r2SCAN gives Ac2O7Sn2 (Imma, No. 74) a net moment of 0.0 μB per atom.
r2SCAN predicts that A-type praseodymium(III) oxide (P-3m1, No. 164) (remark: 4f moments left out) has a net moment of 0.0 μB per atom.
LDA gives Zn2B3O6 (I-43m) a net moment of 0.0 μB per atom.
r2SCAN gives LiSbO3 (lithium antimonate) (Fddd, No. 70) a net moment of 0.0 μB per atom.
HSE06 predicts that LiNaS (P4/nmm, No. 129) has a net moment of 0.0 μB per atom.
r2SCAN+rVV10 predicts that 3R-tungsten disulfide has a net moment of 0.0 μB per atom.
r2SCAN+rVV10 gives BaCaPt3Sr (Cmcm, No. 63) a net moment of 0.0 μB per atom.
r2SCAN predicts that PdO2 (Pnnm) has a net moment of 0.0 μB per atom.
r2SCAN+rVV10 gives AgLaTe2 (P-421m, No. 113) a net moment of 0.0 μB per atom.
r2SCAN predicts that ScCu2GeSi (P4/mmm) has a net moment of 0.0 μB per atom.
r2SCAN+U predicts that ClMoNa3O4 (P4/nmm, No. 129) has a net moment of 0.0 μB per atom.
r2SCAN gives CuScTe2 (I-42d) a net moment of 0.0 μB per atom.
r2SCAN gives As2Pd2Rb (I4/mmm, No. 139) a net moment of 0.0 μB per atom.
r2SCAN gives InSe2Y (R-3m, No. 166) a net moment of 0.0 μB per atom.
r2SCAN+rVV10 predicts that O6PbSn2 (P42/mnm, No. 136) has a net moment of 0.0 μB per atom.
r2SCAN+rVV10 predicts that ZnIn2S4 (zinc indium sulfide) (P21/m, No. 11) has a net moment of 0.0 μB per atom.
r2SCAN+rVV10 gives BaAuBi (P-6m2) a net moment of 0.0 μB per atom.
r2SCAN gives YThP2 (R-3m) a net moment of 0.0 μB per atom.
r2SCAN gives Ga3Ti3V2 (P63/mcm, No. 193) a net moment of 0.0 μB per atom.
r2SCAN predicts that Se2ThU (P4/mmm, No. 123) has a net moment of 0.0 μB per atom.
r2SCAN gives sudburyite (PdSb) (P63/mmc) a net moment of 0.0 μB per atom.
r2SCAN+rVV10 predicts that Ca(OH)Cl (calcium hydroxychloride) (P63mc, No. 186) has a net moment of 0.0 μB per atom.
vdW-DF3-opt2 predicts that Al2MgTe4 (R3m, No. 160) has a net moment of 0.0 μB per atom.
r2SCAN+U gives MoNaNbO6 (Ima2, No. 46) a net moment of 0.0 μB per atom.
optB86b-vdW gives SnF4 (tin(IV) fluoride) (I4/mmm, No. 139) a net moment of 0.0 μB per atom.
r2SCAN predicts that HNaPd (P4/mmm, No. 123) has a net moment of 0.0 μB per atom.
r2SCAN+rVV10 predicts that Br6Cd2Pb (R-3m, No. 166) has a net moment of 0.0 μB per atom.
PBE gives BiIrSc (F-43m, No. 216) a net moment of 0.0 μB per atom.
r2SCAN+D4 gives AlGaS3 (R-3m, No. 166) a net moment of 0.0 μB per atom.
PBE gives Co4InY (F-43m, No. 216) a net moment of 0.8 μB per atom.
PBEsol gives C4Hf3W (Pm-3m, No. 221) a net moment of 0.0 μB per atom.
r2SCAN+rVV10 predicts that chalcopyrite zinc tin antimonide has a net moment of 0.0 μB per atom.